Simulation summary

Measurements on ZnGa2Se4 (I-4) find a band gap of 2.2 eV (defect chalcopyrite, 298 K, approximate). an optimally tuned hybrid with spin-orbit coupling gives defect chalcopyrite ZnGa2Se4 in I-4 a calculated band gap of 2.8 eV.
r2SCAN+rVV10 predicts that YRhGaSb₃ in I4/mmm has a calculated band gap of 0.0 eV.
DFT (LDA) gives Nb₄C₃N in R3̄m a calculated band gap of 0.0 eV.
DFT-r2SCAN gives BaC₃P₃O₉NH₁₀ in P1̄ a calculated band gap of 6.4 eV.